Calculated properties

Si$_{3}$AsP$_{2}$, 2D form by r2SCAN+D3(BJ) (remark: doubtful: it includes the strain energy of another functional's geometry) => enthalpy of mixing from the two-dimensional end members SiP and SiAs of the same structure type 4.812 meV per atom
Si$_{6}$As$_{5}$P, 2D form by DFT-PBE => enthalpy of mixing from the two-dimensional end members SiP and SiAs of the same structure type 2.552 meV per atom
Si$_{3}$As$_{2}$P, 2D form by DFT-HSE06 (remark: doubtful: it includes the strain energy of another functional's geometry) => enthalpy of mixing from the two-dimensional end members SiP and SiAs of the same structure type 5.025 meV per atom